First-principles data

## C impurity in strained Si(001) under Sb (ε = −1.5%, Δμ_Sb = −0.48 eV)
r2SCAN results
surface energy: 0.840 J/m²
clearing potential: -1.04 eV
mean surface stress: -0.433 N/m
distance to a phase boundary: 0.56 eV
segregation energy: 0.209 eV